DFT results

TiCuAl₂ (space group R3̄m, no. 166) by DFT-HSE06 → electronic density of states near the Fermi level (within about 0.2 eV) 0.580 states/eV per atom
Cs2SnCl2At2 (space group I4/mmm) by DFT-HSE06 → V/N 45 Å³ per atom
Mg₂Pd₄Sn₃, (001) film, t_film ≈ 9 Å, surface ∥ parent {0001}_hex, Pb replacing the outermost Sn by DFT-HSE06 → work function 4.4 eV
Zr2Ni3Ir (space group R-3m) by DFT-r2SCAN → E_f -0.6 eV per atom
La₃Ga₃Ge (space group Imm2, no. 44), neutral Ga-site vacancy (next to 2 Ga), 35-atom simulation cell, with respect to the elemental phases by PET-OMAD-S (machine-learned potential) → defect formation enthalpy ΔH_f 1.5 eV
wurtzite InN (space group P63mc), Mn substituting for In, 6.25% Mn by PBEsol+DMFT → maximum PM-phase persistent d-shell moment 3.825 μB, highest instantaneous on-site magnetic moment of the d electrons 3.951 μB
TaWN (space group P4/nmm, no. 129) by DFT-HSE06 → electronic density of states near the Fermi level (within about 0.4 eV) 0.223 states/eV per atom
Zr₅Al₃N (space group P6₃/mcm, no. 193), substitutional P impurity at the N site, 1 out of 4 by DFT-HSE06 (remark: doubtful: it includes the strain energy of another functional's geometry) → substitution energy 0.9 eV
HfZrS₂Te₂ (space group C2/m, no. 12), sheet, 3L by DFT (LDA) → work function 5.3 eV
Ca3Ga2Ge4 (space group C2/m), In substituting for Ge (next to 1 Ga and 2 Ge), 1 in 12 by rev-vdW-DF2 (remark: doubtful: it includes the strain energy of another functional's geometry) → substitution energy 0.4 eV
Pd₂AuSi₄ (space group R3̄m, no. 166), substitutional Ge impurity at the Si site (7-fold site), 1 out of 28 by HISS → electronic density of states near the Fermi level (within about 0.4 eV) 0.245 states/eV per atom
FrKCl₂ (space group R3̄m, no. 166), substitutional Na impurity at the K site, 1 out of 7 by DFT-r2SCAN → substitution energy 0.6 eV
Ba₄Sr₄Ca₅ (space group P1̄, no. 2), neutral Sr antisite on the Ca site (next to 4 Ba and 8 Ca), 26-atom supercell by DFT-r2SCAN → average outward movement of the atoms coordinating the defect site 0.045 Å, maximum displacement of a host atom from its unrelaxed position 0.050 Å
(101̄0) Y₄Zn₃Sn surface (space group R3̄m, no. 166), 7.3-Å-thick slab by DFT-HSE06 → computed energy band gap 0.0 eV
Cu7Al3 (space group C2/m), (100) surface, 6.4 Å film by SevenNet-l3i5 (machine-learned potential) → surface formation energy 1.6 J/m^2
Zr5In3 (space group Cmmm) by DFT-PBEsol → electronic density of states near the Fermi level (within about 0.4 eV) 0.940 states/eV per atom, shear modulus (VRH average) 39.40 GPa, Young's modulus E in the Hill approximation 104.7 GPa, Poisson's ratio ν_H in the Hill approximation 0.328